Calculated properties

cadmium-doped wurtzite ZnO (25% of cation sites), film orientation (0001), 0% biaxial strain, single quasi-random Zn36Cd12O48 supercell, mono-domain
functional: DFT-PBEsol
remark: not checked against measurements; the gap is narrow, which makes responses unsure
piezoelectric modulus e33: 1.36 C/m2
piezoelectric modulus e31: -0.65 C/m2
piezoelectric modulus e15: -0.51 C/m2
e31,eff of a substrate-clamped thin film: -1.44 C/m2

ZrO2 in the polar orthorhombic Pca2_1 structure with Sr replacing 3.12% of the cations and O vacancies on 1.56% (compensating) and 1.56% (uncompensated) of the O sites, σ = 0, Zr31SrO62 SQS (one configuration), monodomain, direction 1 = longest axis, direction 3 = +P defined from the fluorite structure
functional: DFT (r2SCAN)
remark: not checked against measurements
piezoelectric modulus e33: -1.48 C/m2
piezoelectric modulus e31: -1.52 C/m2
piezoelectric modulus e32: -1.78 C/m2
piezoelectric modulus e15: -0.24 C/m2
piezoelectric modulus e24: 0.69 C/m2

cation-codoped polar orthorhombic HfO2 containing Mg (3.12% of cation sites) and W (3.12% of cation sites), σ = 0, Hf30MgWO64 SQS (one configuration), monodomain, direction 1 = longest axis, direction 3 = +P defined from the fluorite structure
functional: DFT (LDA)
remark: not checked against measurements
piezoelectric modulus e33: -1.46 C/m2
piezoelectric modulus e31: -1.47 C/m2
piezoelectric modulus e32: -1.36 C/m2
piezoelectric modulus e15: -0.19 C/m2
piezoelectric modulus e24: 0.70 C/m2

cation-codoped polar orthorhombic HfO2 containing Sc (12.5% of cation sites) and Mo (6.25% of cation sites), σ = 0, Hf26Sc4Mo2O64 SQS (one configuration), monodomain, direction 1 = longest axis, direction 3 = +P defined from the fluorite structure
functional: DFT (r2SCAN)
remark: not checked against measurements
piezoelectric modulus e33: -1.60 C/m2
piezoelectric modulus e31: -2.67 C/m2
piezoelectric modulus e32: -1.77 C/m2
piezoelectric modulus e15: -0.49 C/m2
piezoelectric modulus e24: 0.55 C/m2

polar o-Hf0.5Zr0.5O2 with 12.5% of the cations replaced by Pr and 3.12% of the O sites left vacant as compensation, σ = 0, Hf14Zr14Pr4O62 SQS (one configuration), monodomain, direction 1 = longest axis, direction 3 = +P defined from the fluorite structure
functional: r2SCAN+rVV10
remark: not checked against measurements
piezoelectric modulus e33: -1.09 C/m2
piezoelectric modulus e31: -0.50 C/m2
piezoelectric modulus e32: -1.23 C/m2
piezoelectric modulus e15: 0.14 C/m2
piezoelectric modulus e24: 0.70 C/m2

FE-phase ZrO2 (Pca21) with [Al] = 6.25% of cation sites, compensating [V_O] = 1.56% of O sites and the dopants filling consecutive cation c-planes one by one, cell and ions relaxed to zero stress, Zr30Al2O63 cell, single-domain state, 1 along the long axis, 3 along P measured from the fluorite phase
functional: DFT (r2SCAN)
remark: not checked against measurements
piezoelectric modulus e33: -1.66 C/m2
piezoelectric modulus e31: -2.49 C/m2
piezoelectric modulus e32: -1.83 C/m2
piezoelectric modulus e15: -0.42 C/m2
piezoelectric modulus e24: 0.59 C/m2

cation-codoped polar orthorhombic ZrO2 containing Ca (6.25% of cation sites) and Mo (6.25% of cation sites), σ = 0, Zr28Ca2Mo2O64 SQS (one configuration), monodomain, direction 1 = longest axis, direction 3 = +P defined from the fluorite structure
functional: DFT (LDA)
remark: not checked against measurements
piezoelectric modulus e33: -1.97 C/m2
piezoelectric modulus e31: -1.58 C/m2
piezoelectric modulus e32: -1.83 C/m2
piezoelectric modulus e15: -0.18 C/m2
piezoelectric modulus e24: 0.87 C/m2

polar o-HfO2 with 6.25% of the cations replaced by Lu and 1.56% of the O sites left vacant as compensation, biaxially strained (+2%) (111) film, one Hf30Lu2O63 special quasi-random supercell, monodomain state, direction 1 the long axis and direction 3 the polar axis, with P measured from fluorite
functional: DFT (r2SCAN)
remark: not checked against measurements
piezoelectric modulus e33: -1.38 C/m2
piezoelectric modulus e31: -2.96 C/m2
piezoelectric modulus e32: -1.79 C/m2
piezoelectric modulus e15: -0.50 C/m2
piezoelectric modulus e24: 0.59 C/m2

ZrO2 (polar orthorhombic, No. 29) doped with Y on 3.12% of cation sites and Cl on 1.56% of anion sites, σ = 0, Zr31YO63Cl SQS (one configuration), monodomain, direction 1 = longest axis, direction 3 = +P defined from the fluorite structure
functional: DFT (r2SCAN)
remark: not checked against measurements
piezoelectric modulus e33: -1.54 C/m2
piezoelectric modulus e31: -2.00 C/m2
piezoelectric modulus e32: -1.92 C/m2
piezoelectric modulus e15: -0.33 C/m2
piezoelectric modulus e24: 0.68 C/m2

Hf0.5Zr0.5O2 (polar orthorhombic, No. 29) doped with Al on 6.25% of cation sites and F on 3.12% of anion sites, σ = 0, Hf15Zr15Al2O62F2 SQS (one configuration), monodomain, direction 1 = longest axis, direction 3 = +P defined from the fluorite structure
functional: DFT-PBEsol
remark: not checked against measurements
piezoelectric modulus e33: -1.43 C/m2
piezoelectric modulus e31: -2.02 C/m2
piezoelectric modulus e32: -1.67 C/m2
piezoelectric modulus e15: -0.38 C/m2
piezoelectric modulus e24: 0.64 C/m2